Simulation summary

## AuLaSb2 (P4/nmm, tetragonal)
PBE+D3 results
single-crystal elastic constant C11: 121 GPa
single-crystal elastic constant C12: 54.0 GPa
single-crystal elastic constant C13: 58.0 GPa
single-crystal elastic constant C33: 90.2 GPa
single-crystal elastic constant C66: 47.1 GPa

## Rb (rubidium) (Im-3m, cubic)
rVV10 results
remark: from a calculation that gave no moduli
single-crystal elastic constant C11: 3.7 GPa
single-crystal elastic constant C12: 3.2 GPa
single-crystal elastic constant C13: 3.2 GPa
single-crystal elastic constant C33: 3.7 GPa
single-crystal elastic constant C44: 2.3 GPa
single-crystal elastic constant C66: 2.3 GPa
experimental value: C11 = 2.96 GPa (single crystal, 298 K), C12 = 2.45 GPa (single crystal, 298 K), C44 = 1.71 GPa (cubic, single crystal, 170 K)